bare TiN(100) surface, C atom (in CH3; bonded to 3 H, and to Ti of the surface) of the adsorbed product of the step AlMe3 → AlMe2* + Me*, at a coverage of 0.86/nm² by r2SCAN ΔSCF on r2SCAN+rVV10 geometries (remark: not checked against measurements; the program warned about the relaxation's electronic state; the product may have lower forms) => ΔBE(C 1s) vs. C bonded to 3 H and Al in AlMe3(g) (adsorbate-free surface work function added) -3.68 eV, initial-state part of the C 1s shift (relative to C bonded to 3 H and Al in gaseous AlMe3, after adding the adsorbate-free surface's work function) -1.14 eV, final-state (screening) part of the C 1s shift (relative to C bonded to 3 H and Al in gaseous AlMe3, after adding the adsorbate-free surface's work function) -2.54 eV
SiO2/4H-SiC(11-20), C atom (bonded to 4 Si at 1.88 Å; 3.1 Å from the defect's centre; 3.7 Å into the 4H-SiC from the interface) at a C vacancy (charge 0; 6.9 Å into the 4H-SiC from the interface) in a stack by r2SCAN ΔSCF on HSE06 geometries (remark: atoms' shifts narrowly missed their lab check; one small model of the interface) => C 1s core-level shift relative to the same atom in the defect-free structure -0.13 eV
a-SiO2 with OH coverage of 4.1 nm⁻², C atom (in C2H7O2Si; bonded to 3 H and O) of the adsorbed product of the step O-SiMe(OMe)2* + H2O → O-SiMe(OH)(OMe)* + MeOH (earlier: SiMe(OMe)3 binds at O-H and loses OMe as MeOH), at a coverage of 0.69/nm² by HSE06 ΔSCF on r2SCAN+rVV10 geometries (remark: not checked against measurements; one small patch, and a learned potential made the glass; the surface is metastable, as it has a lower form; the product may have lower forms) => core-level C 1s binding-energy shift (relative to C bonded to 3 H and O in gaseous SiMe(OMe)3) 0.05 eV
SnO2(110) (rutile), hydroxylated, with 4.7 terminal OH/nm² and 4.7 bridging OH/nm², C atom (in C2H5Ga; bonded to 2 H, C and Ga) of the adsorbed product of the step O-H* + O-GaEt2* → (O)2GaEt* + C2H6 (earlier: GaEt3 binds at O-H and loses Et as C2H6), at a coverage of 0.78/nm² by r2SCAN ΔSCF on r2SCAN+rVV10 geometries (remark: not checked against measurements; the product may have lower forms) => C 1s binding energy shift referenced to C bonded to 2 H, C and Ga in gaseous triethylgallium -0.39 eV, C 1s core-level binding energy shift, initial-state term, relative to C bonded to 2 H, C and Ga in triethylgallium vapor 0.69 eV, final-state (screening) part of the C 1s shift (relative to C bonded to 2 H, C and Ga in gaseous GaEt3) -1.08 eV